Simulation summary

| crystal | symmetry | case | method | remark | result |
|---|---|---|---|---|---|
| IrPd₂NiGe₂ | P-4m2 | neutral Ge_Ir, 24 atoms per supercell, pure elements as reference | LDA | doubtful: it includes the strain energy of another functional's geometry | defect formation energy 1.16 eV |
| (110)-oriented YScN₂ surface | P4/mmm | film 9.4 angstroms in thickness | SevenNet-0+D3(BJ) (machine-learned potential) | - | surface energy 1.38 J/m² |